Calculated properties

aqueous-phase [Bi(C2H4NO2)2(H2O)3]+, roughly pentagonal bipyramidal, singlet, ligand bound by 2 amine N and 2 carboxyl O; ligand, in any protonation state: glycinate by ωB97M-V/SMD//B3LYP-D4 with no outer waters -> minimum WBI of the Bi–O bonds to the ligand's carboxyl donor atoms 0.40, highest Bi–O(carboxyl) Wiberg bond order 0.44, smallest Wiberg bond order of the Bi–N(amine) bonds to the ligand 0.34, WBI_max(Bi–N_amine), ligand 0.39, minimum bismuth–water Wiberg bond index 0.12, max Wiberg BO for Bi–aqua bonds 0.15